Simulation summary

gaseous ZrBr4, partial pressure 10 Pa in 100 Pa of N2 | ωB97M-V//PBE0-D3(BJ) (remark: not checked against measurements) | log10 of the equilibrium share of formula units existing as monomer at 100 °C 0.0 | log10 of the equilibrium share of formula units existing as monomer at 200 °C 0.0 | log10 of the equilibrium share of formula units existing as monomer at 300 °C 0.0 | log10 of the equilibrium share of formula units existing as monomer at 400 °C 0.0
gaseous MoOCl4, partial pressure 10 Pa in 100 Pa of N2 | PBE0-D3(BJ) (remark: not checked against measurements) | log10 of the equilibrium share of formula units existing as monomer at 100 °C 0.0 | log10 of the equilibrium share of formula units existing as monomer at 200 °C 0.0 | log10 of the equilibrium share of formula units existing as monomer at 300 °C 0.0 | log10 of the equilibrium share of formula units existing as monomer at 400 °C 0.0
gaseous Cu(iPr-amd), 10 Pa in 100 Pa of N2, iPr-amd: N,N'-diisopropylacetamidinate | r2SCAN-D4//PBE0-D3(BJ) (remark: not checked against measurements) | log10 of the equilibrium share of formula units existing as monomer at 100 °C -24.0 | log10 of the equilibrium share of formula units existing as monomer at 200 °C -17.2 | log10 of the equilibrium share of formula units existing as monomer at 300 °C -12.8 | log10 of the equilibrium share of formula units existing as monomer at 400 °C -9.7
gaseous Al(CH3)2Cl, partial pressure 10 Pa in 100 Pa of N2 | r2SCAN-D4//PBE0-D3(BJ) (remark: not checked against measurements) | log10 of the equilibrium share of formula units existing as monomer at 100 °C -2.1 | log10 of the equilibrium share of formula units existing as monomer at 200 °C -0.3 | log10 of the equilibrium share of formula units existing as monomer at 300 °C 0.0 | log10 of the equilibrium share of formula units existing as monomer at 400 °C 0.0
gaseous RuF5, partial pressure 10 Pa in 100 Pa of N2 | r2SCAN-D4//PBE0-D3(BJ) (remark: not checked against measurements; a ground state's spin is unsure) | log10 of the equilibrium share of formula units existing as monomer at 100 °C -6.3 | log10 of the equilibrium share of formula units existing as monomer at 200 °C -3.3 | log10 of the equilibrium share of formula units existing as monomer at 300 °C -1.4 | log10 of the equilibrium share of formula units existing as monomer at 400 °C -0.2
gaseous Al(CH3CH(CH2)CH3)3, partial pressure 10 Pa in 100 Pa of N2 | ωB97M-V//PBE0-D3(BJ) (remark: not checked against measurements) | log10 of the equilibrium share of formula units existing as monomer at 100 °C 0.0 | log10 of the equilibrium share of formula units existing as monomer at 200 °C 0.0 | log10 of the equilibrium share of formula units existing as monomer at 300 °C 0.0 | log10 of the equilibrium share of formula units existing as monomer at 400 °C 0.0
gaseous TiCl4, 10 Pa in 100 Pa of N2 | PBE0-D3(BJ) (remark: not checked against measurements) | log10 of the equilibrium share of formula units existing as monomer at 100 °C 0.0 | log10 of the equilibrium share of formula units existing as monomer at 200 °C 0.0 | log10 of the equilibrium share of formula units existing as monomer at 300 °C 0.0 | log10 of the equilibrium share of formula units existing as monomer at 400 °C 0.0
gaseous WOF4, 10 Pa in 100 Pa of N2 | ωB97M-V//PBE0-D3(BJ) (remark: not checked against measurements) | log10 of the equilibrium share of formula units existing as monomer at 100 °C 0.0 | log10 of the equilibrium share of formula units existing as monomer at 200 °C 0.0 | log10 of the equilibrium share of formula units existing as monomer at 300 °C 0.0 | log10 of the equilibrium share of formula units existing as monomer at 400 °C 0.0
gaseous MoBr4, partial pressure 10 Pa in 100 Pa of N2 | PBE0-D3(BJ) (remark: not checked against measurements; a ground state's spin is unsure) | log10 of the equilibrium share of formula units existing as monomer at 100 °C 0.0 | log10 of the equilibrium share of formula units existing as monomer at 200 °C 0.0 | log10 of the equilibrium share of formula units existing as monomer at 300 °C 0.0 | log10 of the equilibrium share of formula units existing as monomer at 400 °C 0.0
gaseous RhCl(CO)2, partial pressure 10 Pa in 100 Pa of N2 | r2SCAN-D4//PBE0-D3(BJ) (remark: not checked against measurements) | log10 of the equilibrium share of formula units existing as monomer at 100 °C -9.1 | log10 of the equilibrium share of formula units existing as monomer at 200 °C -5.6 | log10 of the equilibrium share of formula units existing as monomer at 300 °C -3.4 | log10 of the equilibrium share of formula units existing as monomer at 400 °C -1.8
gaseous Al(C2H5)3, 10 Pa in 100 Pa of N2 | PBE0-D3(BJ) (remark: not checked against measurements) | log10 of the equilibrium share of formula units existing as monomer at 100 °C -0.1 | log10 of the equilibrium share of formula units existing as monomer at 200 °C 0.0 | log10 of the equilibrium share of formula units existing as monomer at 300 °C 0.0 | log10 of the equilibrium share of formula units existing as monomer at 400 °C 0.0
gaseous MoCl5, partial pressure 10 Pa in 100 Pa of N2 | ωB97M(2)//PBE0-D3(BJ) (remark: not checked against measurements; a ground state's spin is unsure) | log10 of the equilibrium share of formula units existing as monomer at 100 °C 0.0 | log10 of the equilibrium share of formula units existing as monomer at 200 °C 0.0 | log10 of the equilibrium share of formula units existing as monomer at 300 °C 0.0 | log10 of the equilibrium share of formula units existing as monomer at 400 °C 0.0
gaseous ScCl3, partial pressure 10 Pa in 100 Pa of N2 | CCSD(T)//PBE0-D3(BJ) (remark: not checked against measurements) | log10 of the equilibrium share of formula units existing as monomer at 100 °C -8.8 | log10 of the equilibrium share of formula units existing as monomer at 200 °C -5.5 | log10 of the equilibrium share of formula units existing as monomer at 300 °C -3.4 | log10 of the equilibrium share of formula units existing as monomer at 400 °C -2.0
gaseous AlI3, partial pressure 10 Pa in 100 Pa of N2 | CCSD(T)//PBE0-D3(BJ) (remark: not checked against measurements) | log10 of the equilibrium share of formula units existing as monomer at 100 °C -0.7 | log10 of the equilibrium share of formula units existing as monomer at 200 °C 0.0 | log10 of the equilibrium share of formula units existing as monomer at 300 °C 0.0 | log10 of the equilibrium share of formula units existing as monomer at 400 °C 0.0
gaseous TiBr4, 10 Pa in 100 Pa of N2 | r2SCAN-D4//PBE0-D3(BJ) (remark: not checked against measurements) | log10 of the equilibrium share of formula units existing as monomer at 100 °C 0.0 | log10 of the equilibrium share of formula units existing as monomer at 200 °C 0.0 | log10 of the equilibrium share of formula units existing as monomer at 300 °C 0.0 | log10 of the equilibrium share of formula units existing as monomer at 400 °C 0.0
gaseous MoI4, partial pressure 10 Pa in 100 Pa of N2 | PBE0-D3(BJ) (remark: not checked against measurements; a ground state's spin is unsure) | log10 of the equilibrium share of formula units existing as monomer at 100 °C 0.0 | log10 of the equilibrium share of formula units existing as monomer at 200 °C 0.0 | log10 of the equilibrium share of formula units existing as monomer at 300 °C 0.0 | log10 of the equilibrium share of formula units existing as monomer at 400 °C 0.0
gaseous AlCl3, partial pressure 10 Pa in 100 Pa of N2 | PBE0-D3(BJ) (remark: not checked against measurements) | log10 of the equilibrium share of formula units existing as monomer at 100 °C -3.2 | log10 of the equilibrium share of formula units existing as monomer at 200 °C -1.2 | log10 of the equilibrium share of formula units existing as monomer at 300 °C -0.1 | log10 of the equilibrium share of formula units existing as monomer at 400 °C 0.0
gaseous Nb(CH3O)5, partial pressure 10 Pa in 100 Pa of N2 | ωB97M(2)//PBE0-D3(BJ) (remark: not checked against measurements) | log10 of the equilibrium share of formula units existing as monomer at 100 °C -2.6 | log10 of the equilibrium share of formula units existing as monomer at 200 °C -0.4 | log10 of the equilibrium share of formula units existing as monomer at 300 °C 0.0 | log10 of the equilibrium share of formula units existing as monomer at 400 °C 0.0
gaseous MoO2I2, partial pressure 10 Pa in 100 Pa of N2 | ωB97M(2)//PBE0-D3(BJ) (remark: not checked against measurements) | log10 of the equilibrium share of formula units existing as monomer at 100 °C 0.0 | log10 of the equilibrium share of formula units existing as monomer at 200 °C 0.0 | log10 of the equilibrium share of formula units existing as monomer at 300 °C 0.0 | log10 of the equilibrium share of formula units existing as monomer at 400 °C 0.0
gaseous MoOF4, 10 Pa in 100 Pa of N2 | r2SCAN-D4//PBE0-D3(BJ) (remark: not checked against measurements) | log10 of the equilibrium share of formula units existing as monomer at 100 °C 0.0 | log10 of the equilibrium share of formula units existing as monomer at 200 °C 0.0 | log10 of the equilibrium share of formula units existing as monomer at 300 °C 0.0 | log10 of the equilibrium share of formula units existing as monomer at 400 °C 0.0
gaseous NbCl5, 10 Pa in 100 Pa of N2 | PBE0-D3(BJ) (remark: not checked against measurements) | log10 of the equilibrium share of formula units existing as monomer at 100 °C 0.0 | log10 of the equilibrium share of formula units existing as monomer at 200 °C 0.0 | log10 of the equilibrium share of formula units existing as monomer at 300 °C 0.0 | log10 of the equilibrium share of formula units existing as monomer at 400 °C 0.0
gaseous ScBr3, 10 Pa in 100 Pa of N2 | ωB97M(2)//PBE0-D3(BJ) (remark: not checked against measurements) | log10 of the equilibrium share of formula units existing as monomer at 100 °C -7.6 | log10 of the equilibrium share of formula units existing as monomer at 200 °C -4.6 | log10 of the equilibrium share of formula units existing as monomer at 300 °C -2.6 | log10 of the equilibrium share of formula units existing as monomer at 400 °C -1.2
gaseous TaBr5, partial pressure 10 Pa in 100 Pa of N2 | r2SCAN-D4//PBE0-D3(BJ) (remark: not checked against measurements) | log10 of the equilibrium share of formula units existing as monomer at 100 °C 0.0 | log10 of the equilibrium share of formula units existing as monomer at 200 °C 0.0 | log10 of the equilibrium share of formula units existing as monomer at 300 °C 0.0 | log10 of the equilibrium share of formula units existing as monomer at 400 °C 0.0
gaseous WO2Cl2, 10 Pa in 100 Pa of N2 | PBE0-D3(BJ) (remark: not checked against measurements) | log10 of the equilibrium share of formula units existing as monomer at 100 °C 0.0 | log10 of the equilibrium share of formula units existing as monomer at 200 °C 0.0 | log10 of the equilibrium share of formula units existing as monomer at 300 °C 0.0 | log10 of the equilibrium share of formula units existing as monomer at 400 °C 0.0